Computed values

Zr4Ru7P6 [Im-3m, no. 229] by DFT-r2SCAN -> plasma frequency ωp 1.71 eV, rms band velocity at the Fermi level 2.10 ×10⁵ m/s, ρλ 41.7 ×10⁻¹⁶ Ω m²
Mn2FeF8 [I-42m, no. 121] by r²SCAN+U -> plasma frequency ωp 1.37 eV, rms band velocity at the Fermi level 2.34 ×10⁵ m/s, ρλ 62.3 ×10⁻¹⁶ Ω m², ωp,min 0.17 eV, highest plasma frequency ωp in any direction 1.67 eV, ρλ product along the best axis 41.8 ×10⁻¹⁶ Ω m²
Fr2AgBr4 [I4/mmm] by r²SCAN+rVV10 -> plasma frequency ωp 1.63 eV, rms band velocity at the Fermi level 2.90 ×10⁵ m/s, ρλ 61.5 ×10⁻¹⁶ Ω m², ωp,min 0.35 eV, highest plasma frequency ωp in any direction 1.98 eV, ρλ product along the best axis 42.0 ×10⁻¹⁶ Ω m²
Ni5As [C2/m] by DFT-r2SCAN -> plasma frequency ωp 3.88 eV, rms band velocity at the Fermi level 2.49 ×10⁵ m/s, ρλ 10.5 ×10⁻¹⁶ Ω m², ωp,min 3.62 eV, highest plasma frequency ωp in any direction 4.27 eV, ρλ product along the best axis 9.86 ×10⁻¹⁶ Ω m²
Sr4RhAg3 [Pmm2, no. 25] by DFT-r2SCAN -> plasma frequency ωp 3.24 eV, rms band velocity at the Fermi level 4.69 ×10⁵ m/s, ρλ 24.3 ×10⁻¹⁶ Ω m², ωp,min 2.48 eV, highest plasma frequency ωp in any direction 4.01 eV, ρλ product along the best axis 16.8 ×10⁻¹⁶ Ω m²
Ti6WAl5 [Cmmm] by DFT-r2SCAN -> plasma frequency ωp 2.79 eV, rms band velocity at the Fermi level 2.33 ×10⁵ m/s, ρλ 15.7 ×10⁻¹⁶ Ω m², ωp,min 2.47 eV, highest plasma frequency ωp in any direction 3.04 eV, ρλ product along the best axis 13.1 ×10⁻¹⁶ Ω m²
Y3AgSn3 [C2/m] by DFT-r2SCAN -> plasma frequency ωp 1.87 eV, rms band velocity at the Fermi level 2.64 ×10⁵ m/s, ρλ 42.2 ×10⁻¹⁶ Ω m², ωp,min 1.65 eV, highest plasma frequency ωp in any direction 2.08 eV, ρλ product along the best axis 32.4 ×10⁻¹⁶ Ω m²
ScMnSb2 [P4/nmm, no. 129] by DFT-r2SCAN -> plasma frequency ωp 3.49 eV, rms band velocity at the Fermi level 6.50 ×10⁵ m/s, ρλ 31.1 ×10⁻¹⁶ Ω m², ωp,min 1.02 eV, highest plasma frequency ωp in any direction 4.21 eV, ρλ product along the best axis 21.8 ×10⁻¹⁶ Ω m²
Co3Ni4Ir [C2/m, no. 12] by DFT-r2SCAN -> plasma frequency ωp 5.52 eV, rms band velocity at the Fermi level 3.69 ×10⁵ m/s, ρλ 7.14 ×10⁻¹⁶ Ω m², ωp,min 4.36 eV, highest plasma frequency ωp in any direction 6.59 eV, ρλ product along the best axis 5.06 ×10⁻¹⁶ Ω m²
La2Pd5Ga3 [Ibam, no. 72] by DFT-r2SCAN -> plasma frequency ωp 3.06 eV, rms band velocity at the Fermi level 3.65 ×10⁵ m/s, ρλ 21.2 ×10⁻¹⁶ Ω m², ωp,min 2.46 eV, highest plasma frequency ωp in any direction 3.44 eV, ρλ product along the best axis 18.2 ×10⁻¹⁶ Ω m²
Ca2IrAu3Ga4 [P-4m2] by DFT-r2SCAN -> plasma frequency ωp 4.63 eV, rms band velocity at the Fermi level 6.79 ×10⁵ m/s, ρλ 16.4 ×10⁻¹⁶ Ω m², ωp,min 3.03 eV, highest plasma frequency ωp in any direction 5.25 eV, ρλ product along the best axis 12.9 ×10⁻¹⁶ Ω m²
Ta3V3Sn2 [R32, no. 155] by DFT-r2SCAN -> plasma frequency ωp 1.89 eV, rms band velocity at the Fermi level 1.53 ×10⁵ m/s, ρλ 24.0 ×10⁻¹⁶ Ω m², ωp,min 1.87 eV, highest plasma frequency ωp in any direction 1.94 eV, ρλ product along the best axis 22.9 ×10⁻¹⁶ Ω m²
CeMnNi4 [F-43m, no. 216] by DFT-r2SCAN -> plasma frequency ωp 1.92 eV, rms band velocity at the Fermi level 2.21 ×10⁵ m/s, ρλ 32.7 ×10⁻¹⁶ Ω m², current spin polarization 17 %
PdPtAl2 [P2_1, no. 4] by DFT-r2SCAN -> plasma frequency ωp 3.30 eV, rms band velocity at the Fermi level 5.46 ×10⁵ m/s, ρλ 26.3 ×10⁻¹⁶ Ω m², ωp,min 3.09 eV, highest plasma frequency ωp in any direction 3.51 eV, ρλ product along the best axis 23.5 ×10⁻¹⁶ Ω m²
Cu2MnAlTe4 [I-42m, no. 121] by r²SCAN+rVV10 -> plasma frequency ωp 2.53 eV, rms band velocity at the Fermi level 4.29 ×10⁵ m/s, ρλ 36.6 ×10⁻¹⁶ Ω m², ωp,min 2.46 eV, highest plasma frequency ωp in any direction 2.56 eV, ρλ product along the best axis 35.5 ×10⁻¹⁶ Ω m²
Mg2NiGa6 [C2/m, no. 12] by DFT-r2SCAN -> plasma frequency ωp 6.41 eV, rms band velocity at the Fermi level 8.96 ×10⁵ m/s, ρλ 11.2 ×10⁻¹⁶ Ω m², ωp,min 5.58 eV, highest plasma frequency ωp in any direction 6.99 eV, ρλ product along the best axis 9.80 ×10⁻¹⁶ Ω m²
NiPtZn [Cm, no. 8] by DFT-r2SCAN -> plasma frequency ωp 4.94 eV, rms band velocity at the Fermi level 5.05 ×10⁵ m/s, ρλ 12.7 ×10⁻¹⁶ Ω m², ωp,min 4.39 eV, highest plasma frequency ωp in any direction 5.44 eV, ρλ product along the best axis 12.1 ×10⁻¹⁶ Ω m²
LaRhIn [P-62m, no. 189] by DFT-r2SCAN -> plasma frequency ωp 3.19 eV, rms band velocity at the Fermi level 3.43 ×10⁵ m/s, ρλ 18.0 ×10⁻¹⁶ Ω m², ωp,min 2.77 eV, highest plasma frequency ωp in any direction 3.88 eV, ρλ product along the best axis 12.5 ×10⁻¹⁶ Ω m²
Y2ScPd5Al2 [P4/mbm] by DFT-r2SCAN -> plasma frequency ωp 4.40 eV, rms band velocity at the Fermi level 4.78 ×10⁵ m/s, ρλ 13.1 ×10⁻¹⁶ Ω m², ωp,min 3.82 eV, highest plasma frequency ωp in any direction 5.38 eV, ρλ product along the best axis 9.14 ×10⁻¹⁶ Ω m²
Y3As2 [Pnma, no. 62] by r²SCAN+rVV10 -> plasma frequency ωp 1.36 eV, rms band velocity at the Fermi level 2.08 ×10⁵ m/s, ρλ 58.6 ×10⁻¹⁶ Ω m², ωp,min 1.04 eV, highest plasma frequency ωp in any direction 1.83 eV, ρλ product along the best axis 34.7 ×10⁻¹⁶ Ω m²
Sc3Ag4Al2 [C2/m, no. 12] by DFT-r2SCAN -> plasma frequency ωp 3.92 eV, rms band velocity at the Fermi level 4.47 ×10⁵ m/s, ρλ 15.3 ×10⁻¹⁶ Ω m², ωp,min 3.18 eV, highest plasma frequency ωp in any direction 4.72 eV, ρλ product along the best axis 11.1 ×10⁻¹⁶ Ω m²
Zr3Fe2Co [P4/mmm, no. 123] by DFT-r2SCAN -> plasma frequency ωp 4.77 eV, rms band velocity at the Fermi level 4.27 ×10⁵ m/s, ρλ 11.1 ×10⁻¹⁶ Ω m², ωp,min 4.50 eV, highest plasma frequency ωp in any direction 4.90 eV, ρλ product along the best axis 10.3 ×10⁻¹⁶ Ω m²
MgCrPt6 [P4/mmm, no. 123] by DFT-r2SCAN -> plasma frequency ωp 3.91 eV, rms band velocity at the Fermi level 2.61 ×10⁵ m/s, ρλ 10.4 ×10⁻¹⁶ Ω m², ωp,min 3.38 eV, highest plasma frequency ωp in any direction 4.15 eV, ρλ product along the best axis 9.18 ×10⁻¹⁶ Ω m²
PtZnAl4 [I4_1/amd, no. 141] by DFT-r2SCAN -> plasma frequency ωp 6.75 eV, rms band velocity at the Fermi level 9.96 ×10⁵ m/s, ρλ 11.5 ×10⁻¹⁶ Ω m², ωp,min 6.66 eV, highest plasma frequency ωp in any direction 6.93 eV, ρλ product along the best axis 11.0 ×10⁻¹⁶ Ω m²